Mo growth on Mo(110) by thermal ALD with sequential exposures to MoOCl3 and AlH3(N(CH3)3) (doses: 10 Pa for 2 s then 100 Pa for 10 s, with 5 s purges) was studied in a mean-field microkinetic model on rev-vdW-DF2 (worse than guessing on published processes) (remark: this model missed its lab check; saturation is unsure, as dense layers rebuild the surface; by-products leave only because the model's crowding weakens their binding; the cycles deposit an excess of the co-reactant's metal, off the film's composition, with solid C favoured; the co-reactant alone keeps depositing its own metal), where its net Mo atom uptake per ALD cycle at 300 °C equals 25 atoms/nm² and its net Mo atom uptake per ALD cycle at 400 °C equals 21 atoms/nm².
thermal ALD of Mo3Si on Si-terminated Mo3Si(110) from Mo(C6H6)2, then SiCl4, then H2 (doses: 10 Pa for 2 s then 100 Pa for 10 s then 100 Pa for 10 s, with 5 s purges) was studied in a mean-field microkinetic model on RPBE//rev-vdW-DF2 (worse than guessing on published processes) (remark: this model missed its lab check; the model has no sink for the precursor's carbon, so any that stays limits growth; some by-products' volatility is assumed; no growth of Mo3Si; that may be false, as this functional puts deposition too far uphill), where its net Mo atom uptake per ALD cycle at 400 °C equals 0.00 atoms/nm² and its net Si atom uptake per ALD cycle at 400 °C equals 0.00 atoms/nm².
the thermal ALD process for MoSi2 with Mo(C6H6)2 as the first precursor and Si3H8 as the second reactant on Si-terminated tetragonal MoSi2(112) (doses: 10 Pa for 2 s then 100 Pa for 10 s, with 5 s purges) was studied in a mean-field microkinetic model on RPBE//rev-vdW-DF2 (worse than guessing on published processes) (remark: this model missed its lab check; the model has no sink for the precursor's carbon, so any that stays limits growth; saturation is unsure, as dense layers rebuild the surface; no growth of MoSi2; that may be false, as this functional puts deposition too far uphill), where its net Mo atom uptake per ALD cycle at 400 °C equals 0.00 atoms/nm² and its net Si atom uptake per ALD cycle at 400 °C equals 0.00 atoms/nm².